Ba2MgSe2I2 [I4/mmm]
functional: SevenNet-0 (machine-learned potential)
K_0: 28 GPa

Rb2AuF [R-3m]
functional: SevenNet-0+D3(BJ) (machine-learned potential)
K_0: 22 GPa

Li2SrO2 [P-3m1]
functional: PBEsol
K_0: 84 GPa

MgK2GeSe2S2 [C2]
functional: PBEsol
K_0: 25 GPa

AgLaO3 [Ama2]
functional: SevenNet-l3i5 (machine-learned potential)
K_0: 88 GPa

Pb4S3Se [Pmmm]
functional: PBEsol
K_0: 58 GPa

HfNbN2 [P-6m2], 1 + 1 superlattice
functional: PET-OMat-S (machine-learned potential)
K_0: 288 GPa

Pd3NbTa [Cmcm]
functional: PET-OMAD-S (machine-learned potential)
K_0: 185 GPa